Calculated properties

Task: estimate the harmonic transition-state theory on RPBE//rev-vdW-DF2 result for the reaction Ti(N(CH3)2)2Cl2* + Si* → Ti(N(CH3)2)2Cl* + SiCl* on Si-terminated C54-TiSi2(111) (remark: the surface itself rearranges; the barrier may be too low, as DFT didn't follow the whole path).
Answer: log10 of the forward rate constant in s⁻¹ at 200 °C, per site at unit coverages 6.5, log10 of the forward rate constant in s⁻¹ at 300 °C, per site at unit coverages 7.6 and log10 of the forward rate constant in s⁻¹ at 400 °C, per site at unit coverages 8.5

Q: What does r2SCAN give for an O atom (bonded to 1 In, 1 Ga and 1 Zn at 1.85 to 2.15 Å) in a-InGaZnO₄ cooled at a rate of 270 × 10¹² K/s (defect-free quenched configuration #5) (remark: such values missed their lab check; a learned potential made the glass)?
A: The ¹⁷O NMR quadrupolar coupling parameter C_Q is 4.50 MHz and the asymmetry parameter of the nuclear quadrupole interaction is 0.10.

Task: estimate the rev-vdW-DF2 result for an adlayer of CH3 on Ni(111) (0.85 nm² cell) (remark: not checked against measurements).
Answer: E_ads per adsorbate at 9.4 nm⁻² (average, negative = bound) -1.82 eV and E_ads per adsorbate at 10.6 nm⁻² (average, negative = bound) -1.63 eV

Task: estimate the r²SCAN+rVV10 result for the Ru(0001) surface carrying 4.0 adsorbed bromine atoms per nm², with no termination before adsorption (0.76 nm² supercell).
Answer: N_broken (back bonds, per cell) 0.0

Task: estimate the r²SCAN on r²SCAN+rVV10 geometries result for an As atom (bonded to 3 H) of gaseous arsine (AsH3) (isolated molecule).
Answer: As Bader charge (ground state) 0.70 e and q_Bader(As) with the core hole (hole charge included) 0.64 e

Q: What does transition-state theory on r²SCAN+rVV10 give for the reaction O-H* + CoCp2 → O-Co(C5H5)* + CpH (CoCp2 = bis(cyclopentadienyl)cobalt) at a full inhibitor layer of bis(dimethylamino)dimethylsilane (bound by SiMe2(NMe2)2 + H* → SiC4H12N* + C2H7N; 2.1 per nm²) on amorphous SiO₂ with 4.1 OH per 100 Å² of surface (1.45 nm² periodic slab, gas held at 10 Pa) (remark: not checked against measurements; one patch of a glass that a learned potential made; the slab has a lower form; with estimated vibrations)?
A: The log10 of the net rate per site in s⁻¹ at 150 °C, ignoring competing reactions is -22.9, the log10 of the net rate per site in s⁻¹ at 250 °C, ignoring competing reactions is -18.7 and the log10 of the net rate per site in s⁻¹ at 350 °C, ignoring competing reactions is -15.9.

Q: What does transition-state theory on HSE06-D3(BJ)//r²SCAN+rVV10 give for the ligand transfer F* + AlCl2(CH3) → Cl* + AlFCl(CH3), which hands Cl to a top Zn atom (originally bonded to 4 F and 1 O) on (10-10) surface of fluorinated wurtzite-type ZnO, 11.9 F atoms/nm² (1.34 nm² supercell) (remark: r2SCAN+rVV10 missed its lab check on barriers; a higher saddle may lie on the way; a lower path may exist; the products lie above the transition state; the surface is metastable, as it has a lower form)?
A: The log10 k_ads→TS (s⁻¹) at 150 °C, adsorbed state as reactant is 11.4, the log10 k_ads→TS (s⁻¹) at 250 °C, adsorbed state as reactant is 11.6 and the log10 k_ads→TS (s⁻¹) at 350 °C, adsorbed state as reactant is 11.7.

Task: estimate the HSE06-D3//r²SCAN+rVV10 result for 3-hexyne adsorbed on Si(100)-(2×1), with one Cl on each dimer atom (coverage 0.85 per nm², reacted: C6H10Cl (with Cl from the surface, on Si)) (remark: not checked against measurements; other products may be lower).
Answer: reactive adsorption energy from the gas (negative if exothermic) -0.57 eV

Q: What does r²SCAN+rVV10 give for HfCl4 adsorbed on a full inhibitor layer of 3-hexyne (bound by hexyne → C6H9* + ½ H2; 2.8 per nm²) on clean (100)-oriented TiN surface (surface cell area 1.78 nm²) (remark: its electronic state is in doubt)?
A: The shortest distance from the molecule's Hf to an inhibitor's H is 2.48 angstrom, the height of the precursor Hf atom above the topmost heavy atom of the undisturbed layer is 1.6 angstrom and the Bader charge of the adsorbate is -0.02 e.

Task: estimate the r2SCAN result for a Zn atom (bonded to 4 O; 2.82 Å from the defect) at interstitial H (charge +1; as a hydroxyl; nearest metals Zn at 2.4 Å, Zn at 2.5 Å, In at 2.6 Å, Ga at 2.6 Å and In at 2.7 Å) in amorphous In-Ga-Zn oxide (In:Ga:Zn = 1:3:2) (remark: not checked against measurements; a learned potential made the glass; without the cell's charged background, about 0.2 eV higher per unit of positive charge; with the core hole its sign may differ).
Answer: initial-state ΔBE(Zn 1s) vs. the Zn mean in the defect-free film -0.29 eV and initial-state chemical shift of the Zn 1s XPS binding energy from the same atom's defect-free value -0.06 eV

Task: estimate the RPBE result for substitutional Nb in bcc Ta (remark: the same calculation in PBEsol missed its lab check).
Answer: trace of the relaxation volume tensor -0.2 Å^3, slope of the defect formation energy versus biaxial strain in the (110) plane (tensile positive) 2 meV/% and formation energy change per unit tensile strain under [100] uniaxial stress 1 meV/%

Task: estimate the PBE0-D3(BJ)//ωB97X-D3(BJ) result for gaseous VO(NH2) (name: amidooxovanadium) (remark: not checked against measurements).
Answer: vertical ionization energy 7.97 eV, adiabatic ionization energy 7.44 eV, vertical EA 1.21 eV, adiabatic electron affinity EA_ad 1.30 eV and vertical photodetachment energy of the anion 1.37 eV